Formula; System; Theory; Remark; Surface binding energy of the solute relative to a substitutional site in bulk Mo, negative for binding, at the most stable site on either fracture surface [eV]
Zr at the Σ5 (001) twist grain boundary in bcc Mo; one solute atom per 0.99 nm²; DFT-r2SCAN; not checked against measurements; -1.22